Formula	Symmetry	Case	Theory	Remark	Surface energy σ [J/m²]
Ga32As8P23N	I222	(110) surface	DFT-r2SCAN	-	0.84
Ta3Al3C	Fd-3m	(211) surface	DFT-r2SCAN	-	2.22
Ac3AsSe3	R3c	(11-20) surface	DFT-r2SCAN	-	0.77
L10 PdAu	P4/mmm, #123	(101) slab	DFT-r2SCAN	-	1.23
Mo₃Sb	Pm3̄n, #223	(110) slab	DFT-PBEsol	-	2.06
Ag2MgCl4	Fd-3m	(210) surface	r2SCAN+rVV10	-	0.35
HfTi2Ni2	C2/m	(40-3) surface, no spin	DFT-r2SCAN	-	2.00
Zr₂AlSi	Amm2, #38	(100) slab	DFT-r2SCAN	-	1.96
Nb₇C₆	R3̄, #148	(123̄2) slab	DFT-PBEsol	-	2.03
beta-PbO2	P42/mnm	(210) surface	DFT-r2SCAN	-	1.01
Ni₃ZnGa₂	P6/mmm, #191	(0001) slab, different cut, spin-unpolarized	DFT-r2SCAN	-	1.79
Na₂In₂SiSe₆	Cc, #9	(010) slab	r2SCAN+rVV10	-	0.44
LiBeVO₄	R3, #146	(101̄1) slab	DFT-r2SCAN	-	0.75
BaCa₇Mn₁₅BeP₁₆	P3m1, #156	(101̄2) slab	DFT-r2SCAN	-	1.07
Y2O2Te	I4/mmm	(001) surface	DFT-r2SCAN	-	0.70
Mg₂ZnO₃	I4/mmm, #139	(110) slab	DFT-r2SCAN	-	0.99
Ca₅As₃	P6₃/mcm, #193	(0001) slab	r2SCAN+rVV10	-	0.75
NaSr5Mn6O18	P63/mcm	(10-10) surface	DFT-r2SCAN	-	0.95
Mg3B2N4	Ccce	(113) surface	DFT-r2SCAN	may be polar	1.02
Bi2Sc6N3S2	P-3m1	(0001) surface	DFT-r2SCAN	-	0.06
Ge₃Si	P3m1, #156	(101̄2) slab	DFT-r2SCAN	may be polar	1.26
LiMo₃B₈	C2/m, #12	(111) slab	DFT-r2SCAN	-	1.94
rhombohedral sodium metaniobate	R3c, #161	(011̄5) slab	r2SCAN+rVV10	-	1.23
Ti₂Ag₃C	P3̄m1, #164	(0001) slab	DFT-r2SCAN	-	0.86
CdS₂	Pbca, #61	(100) slab	r2SCAN+rVV10	-	0.50
Ta₄Ni₃Os₃Rh₂	Pm, #6	(101̄) slab, nonmagnetic calculation	DFT-r2SCAN	-	2.95
KAg₃GaTa₃O₁₂	P2₁/m, #11	(001) slab	DFT-r2SCAN	-	0.77
Ga₄SnSb₂Te	I4̄2m, #121	(103) slab	r2SCAN+rVV10	-	0.70
SnTa2O6	C2	(001) surface	DFT-r2SCAN	-	0.03
Cu₁₈In₉Ga₈SbO₃₆	P3̄m1, #164	(101̄0) slab	DFT-r2SCAN	perhaps lowered by a distortion	0.63
Be₂GaSi₂N₅	P2₁, #4	(001) slab	DFT-r2SCAN	-	2.00
MgAl₃SnN₅	I4̄, #82	(101) slab	DFT-r2SCAN	may be polar	2.39